Calculated properties

PBEsol on r²SCAN geometries gives Cr migration by the vacancy mechanism in CuAl2 (space group I4/mcm) (on Al's site, paired with a vacancy of Al) (remark: the same calculation in r2SCAN missed its lab check; an upper bound) an activation energy for diffusion with a frozen-in vacancy concentration of 0.64 eV.
r2SCAN gives silicon diffusing by the vacancy mechanism in AlRu (space group Pm-3m) (substituting for Al, as a complex with a vacant Al site) (remark: this method missed its lab check; a structure wasn't relaxed in its final electronic state; an upper bound; the vacancy wasn't relaxed in its final electronic state) an activation energy for diffusion with a frozen-in vacancy concentration of 3.26 eV.
optB86b-vdW on r²SCAN geometries gives ruthenium diffusing by the vacancy mechanism in AlNi (space group Pm-3m) (substituting for Ni, as a complex with a vacant Ni site) (remark: the same calculation in r2SCAN missed its lab check) an activation energy for diffusion with a frozen-in vacancy concentration of 3.26 eV.
optB86b-vdW on r²SCAN geometries gives Zn migration by the vacancy mechanism in NiSi (space group Pnma) (on Si's site, paired with a vacancy of Si, axes b < a < c) (remark: the same calculation in r2SCAN missed its lab check) an activation energy for diffusion with a frozen-in vacancy concentration of 1.45 eV.
r2SCAN gives nickel diffusing by the vacancy mechanism in NZr (space group Fm-3m) (substituting for N, as a complex with a vacant N site) (remark: this method missed its lab check) an activation energy for diffusion with a frozen-in vacancy concentration of 3.04 eV.
RPBE on r²SCAN geometries gives zinc diffusing by the vacancy mechanism in Si2Ta (space group P6222) (substituting for Si, as a complex with a vacant Si site) (remark: the same calculation in r2SCAN missed its lab check) an activation energy for diffusion with a frozen-in vacancy concentration of 0.80 eV.
RPBE on r²SCAN geometries predicts that cobalt diffusing by the vacancy mechanism in RuTi (space group Pm-3m) (substituting for Ru, as a complex with a vacant Ru site) (remark: the same calculation in r2SCAN missed its lab check; an upper bound) has an activation energy for diffusion with a frozen-in vacancy concentration of 3.79 eV.
optB86b-vdW on r²SCAN geometries gives cobalt diffusing by the vacancy mechanism in CW (space group P-6m2) (substituting for W, as a complex with a vacant W site) (remark: the same calculation in r2SCAN missed its lab check) an activation energy for diffusion with a frozen-in vacancy concentration of 3.15 eV.
PBEsol on r²SCAN geometries gives gold diffusing by the vacancy mechanism in CoSi2 (space group Fm-3m) (substituting for Si, as a complex with a vacant Si site) (remark: the same calculation in r2SCAN missed its lab check) an activation energy for diffusion with a frozen-in vacancy concentration of 0.50 eV.
RPBE on r²SCAN geometries predicts that Pt migration by the vacancy mechanism in MoSi2 (space group I4/mmm) (on Mo's site, paired with a vacancy of Mo) (remark: the same calculation in r2SCAN missed its lab check; may not be converged with the cell's size; an upper bound) has an activation energy for diffusion with a frozen-in vacancy concentration of 5.49 eV.
optB86b-vdW on r²SCAN geometries gives platinum diffusing by the vacancy mechanism in NTi2 (space group P42/mnm) (substituting for Ti, as a complex with a vacant Ti site) (remark: the same calculation in r2SCAN missed its lab check) an activation energy for diffusion with a frozen-in vacancy concentration of 1.55 eV.
optB86b-vdW on r²SCAN geometries gives Li migration by the vacancy mechanism in TiAl3 (space group I4/mmm) (on Al's site, paired with a vacancy of Al) (remark: the same calculation in r2SCAN missed its lab check; an upper bound) an activation energy for diffusion with a frozen-in vacancy concentration of 0.76 eV.
PBEsol on r²SCAN geometries gives palladium diffusing by the vacancy mechanism in NTi (space group Fm-3m) (substituting for N, as a complex with a vacant N site) (remark: the same calculation in r2SCAN missed its lab check) an activation energy for diffusion with a frozen-in vacancy concentration of 3.52 eV.